SCAN+rVV10 run on SnGeSi4 (space group P3m1), +1.6% uniaxial strain along [0001], other dimensions held finished: electronic DOS in a window of about ±0.4 eV centered on the Fermi energy = 0.084 states/eV per atom
r2SCAN run on Ir6Cu3MgZn2 (space group #35) finished: volumetric mass density = 15.12 g cm⁻³, mean distance to the closest neighbouring atom = 2.626 Å, unit-cell parameter a = 3.856 Å, cell length b = 11.55 Å, c-axis lattice parameter = 7.392 Å, mean separation ⟨d⟩ between zinc and its 12 closest neighbors = 2.693 Å
PBEsol run on FrNa3I4 (space group #65) finished: mean atomic volume = 40 Å^3/atom
PET-OMat-S (machine-learned potential) run on Cd4SSe3 (space group #6), +1.6% biaxial strain in the (001) plane finished: lowest zone-center optical phonon frequency (negative if imaginary) = 37.13 cm^-1
r2SCAN run on Cu3O (space group P-31m), at 3 GPa finished: electronic DOS in a window of about ±0.2 eV centered on the Fermi energy = 0.205 states/eV per atom
PET-OMat-S (machine-learned potential) run on PdNiSn2 (space group #123) (remark: without LO-TO splitting) finished: ω_max(Γ) = 150 cm^-1
LDA run on GaAlIn3BAs6 (space group Cm) (remark: doubtful: it includes the strain energy of another functional's geometry) finished: formation energy referenced to the Cm phases of GaAl4BAs6 and GaIn4BAs6 = -13.11 meV atom⁻¹
HSE06 run on In4Si3GeO14 (space group #6) finished: theoretical E_gap = 3.9 eV
ωB97X run on MgZnSe2 (space group #166), -1.2% biaxial strain in the (10-10) plane finished: theoretical E_gap = 5.5 eV
r2SCAN run on Sr3In (space group #123) finished: mean atomic volume = 45 Å^3/atom
r2SCAN0 run on B5N3PAs (space group #44), +2.25% shear strain between [001] and [100] finished: theoretical E_gap = 2.1 eV
MACE-MPA-0 (machine-learned potential) run on Ag2CaSnCl6 (space group #146) finished: compression modulus = 32 GPa
r2SCAN+D3(BJ)-ATM run on Ca4InGa5Si2 (space group #44) finished: mean atomic volume = 23 Å^3/atom
PET-OMat-S (machine-learned potential) run on La3ZnN3 (space group #123) finished: elastic stiffness c44 = 57.29 GPa, Poisson's ratio (Voigt–Reuss–Hill average) = 0.269, longitudinal wave speed c_L in a polycrystal = 5.229 km s⁻¹, transverse elastic wave velocity in the polycrystal = 2.941 km s⁻¹, θ_D from elastic constants = 369.3 K
PET-MAD-S 1.6 (machine-learned potential) run on Zn4SSe3 (space group P-4m2) finished: E_f = -0.9 eV atom⁻¹
HSE06 run on Cu2AgZn (space group P4mm) finished: electronic DOS in a window of about ±0.2 eV centered on the Fermi energy = 0.236 states/eV per atom, Fermi-surface average of v_F = 12.87 10⁵ m/s
PBEsol run on HgPb2Cl4 (space group #12) finished: theoretical lowest direct bandgap = 1.765 eV
PBEsol run on Zn4Al3GaAs4O4 (space group #1) finished: transverse elastic wave velocity in the polycrystal = 2.673 km s⁻¹, θ_D from elastic constants = 351.6 K
PBEsol run on PbCd3Se2Te2 (space group #38) finished: E_f = -0.4 eV atom⁻¹
HSE03 run on CdGa2S4 (space group #111) finished: lowest zone-center optical phonon frequency (negative if imaginary) = 73.42 cm^-1
HSE06 run on RbScO2 (space group #194), at 3 GPa finished: theoretical E_gap = 5.1 eV
rigid-ion Morse (force field) run on Sr2GeO4 (space group P21/m) finished: mean atomic volume = 17 Å^3/atom
HSE06 run on In4As3P (space group #8) finished: E_f = -0.3 eV atom⁻¹
AM05 run on gupeiite (Fe3Si) (remark: without LO-TO splitting) finished: ω_max(Γ) = 359 cm^-1